1. LiMgAs (F-43m), (110) surface, 6.6 Å film: HSE06@PBE ionization potential 4.99 eV
2. ordered Al0.25In0.75P (No. 215): PET-OMat-S (machine-learned potential) energy of mixing from AlP and InP in the F-43m structure 6.904 meV/atom
3. WTa2Si6 (No. 21): GGA-PBEsol lattice constant a 4.696 Å, lattice constant b 8.209 Å, lattice constant c 6.517 Å, density 9.441 g/cm³, mean distance to the nearest neighbour 2.545 Å, shortest distance between two atoms 2.530 Å
4. MoWGe2Si2 (No. 65): PET-OMAD-S (machine-learned potential) shear modulus (Hill average) 147.9 GPa, Young's modulus (Hill average) 354.1 GPa, Poisson's ratio (Hill average) 0.197, longitudinal speed of sound in a polycrystal 6.441 km/s, transverse speed of sound in a polycrystal 3.958 km/s, elastic Debye temperature 538.2 K
5. ordered Mg0.5Cd0.5F2(100) slab (No. 65), t_film = 10.4 Å: GGA-PBEsol ionization potential 8.12 eV
6. cadmium thiochromite (CdCr2S4) (No. 141), Cu at the Cd position, 1 of 4 replaced: DFT-LDA (remark: doubtful: the moment doesn't fit the electron count, so bands are partly filled on this k-mesh) net spin moment of the cell 22.89 μB, largest spin moment on one atom 2.600 μB
7. InGa3Te2Se2 (P3m1), neutral Ga-on-Te antisite (next to 3 Ga), 32-atom cell, from the pure elements: PBE+D3(BJ) formation energy 2.02 eV
8. Ga2InSc3N6 (No. 10): GGA-PBE mean electron effective mass 0.33 electron masses
9. B4 magnesium monoxide(10-10) slab, t_film = 5.7 Å: LAK electron affinity 2.52 eV [expt.: MgO (rocksalt, Fm-3m): electron affinity 0.85 eV (300 K)]
10. Nb2ScYO8 (No. 3): GGA-PBEsol volume 11.4 Å³ per atom
11. alpha-quartz-type beryllium difluoride(0001) slab, t_film = 10.6 Å: r²SCAN (remark: doubtful) mean distance to the nearest neighbour 1.507 Å, shortest distance between two atoms 1.401 Å
12. AuAgSn2 (P-3m1), (10-10) surface, 3.7 Å film: GGA-PBE density of states within about 0.2 eV of the Fermi level 0.487 states/eV per atom